Simulation summary

1. NpRu2Zn intermetallic (space group #123): r2SCAN maximum on-site magnetic moment 2.68 μB, μ0M 0.32 T, absolute spin polarisation at the Fermi level 69 %, E(lowest non-FM order) − E(FM) 78 meV per magnetic atom
2. Ta4FeP (tantalum iron phosphide) (space group #124): r2SCAN (remark: the magnetic order is undecided) maximum on-site magnetic moment 1.39 μB, μ0M 0.00 T, absolute spin polarisation at the Fermi level 0.00 %, E(lowest non-FM order) − E(FM) -2 meV per magnetic atom
3. LiCr2P5O16 (space group #7): r²SCAN+U (remark: the magnetic order is undecided) maximum on-site magnetic moment 2.43 μB, μ0M 0.00 T, E(lowest non-FM order) − E(FM) 0.0 meV per magnetic atom
4. Ba3LaMn2O8 (space group Amm2): r2SCAN (remark: the magnetic order is undecided) maximum on-site magnetic moment 2.99 μB, μ0M 0.40 T, absolute spin polarisation at the Fermi level 100 %, E(lowest non-FM order) − E(FM) 1 meV per magnetic atom
5. LiSr3Zr4(AsO4)8 (space group #1): r²SCANh (remark: the magnetic order is undecided) maximum on-site magnetic moment 0.43 μB, μ0M 0.02 T
6. Ca3PbN (calcium lead nitride) (space group #221): r2SCAN maximum on-site magnetic moment 0.20 μB, μ0M 0.05 T, absolute spin polarisation at the Fermi level 35 %
7. EuRh2B2N (space group #139): r2SCAN maximum on-site magnetic moment 6.56 μB, μ0M 1.06 T, absolute spin polarisation at the Fermi level 70 %, E(lowest non-FM order) − E(FM) 17 meV per magnetic atom
8. MgTiGa2 intermetallic (space group #123): r2SCAN maximum on-site magnetic moment 0.82 μB, μ0M 0.00 T, absolute spin polarisation at the Fermi level 0.00 %, E(lowest non-FM order) − E(FM) -18 meV per magnetic atom
9. Dy2BiFeO7 (space group Imma): r²SCAN+U (remark: 4f moments left out) maximum on-site magnetic moment 3.99 μB, μ0M 0.00 T, E(lowest non-FM order) − E(FM) -71 meV per magnetic atom
10. Pd3Cu intermetallic (space group #166): r2SCAN (remark: the magnetic order is undecided) maximum on-site magnetic moment 0.36 μB, μ0M 0.15 T, absolute spin polarisation at the Fermi level 48 %, E(lowest non-FM order) − E(FM) 0.2 meV per magnetic atom
11. CaNi2F6 (calcium nickel fluoride) (space group #162): r2SCAN (remark: the magnetic order is undecided) maximum on-site magnetic moment 1.72 μB, μ0M 0.41 T, E(lowest non-FM order) − E(FM) 0.0 meV per magnetic atom
12. Nb2Cr2C3 (niobium chromium carbide) (space group #63): r2SCAN maximum on-site magnetic moment 1.64 μB, μ0M 0.00 T, absolute spin polarisation at the Fermi level 0.00 %, E(lowest non-FM order) − E(FM) -101 meV per magnetic atom